DFT results

r2SCAN+rVV10 gives TaBSe [R-3m] a volume of 15 Å³/atom. r²SCAN predicts that Mn3Pt12Ga [P4/mmm] has a volume of 15 Å³/atom. r²SCAN gives La3SbO7 [Cmcm] a volume of 15 Å³/atom. r²SCAN predicts that Pt4Si [P4/nmm] has a volume of 15 Å³/atom.